First-principles data

Hg₃S₂Se (Cc, monoclinic) | GGA-PBEsol (remark: doubtful: two programs disagree under PBEsol) | formation energy -0.18 eV per atom
Mo₂VTiSe₄Te₄ (P3m1, trigonal), superlattice, 1/1 stacking | rSCAN | net magnetic moment 0.09 μB per atom
NbAsP (P2/m), 1 + 1 superlattice | TM | volume 16.7 Å³ per atom
Hf2GaB (R3m) | PET-OMat-S (machine-learned potential) | bulk modulus 109 GPa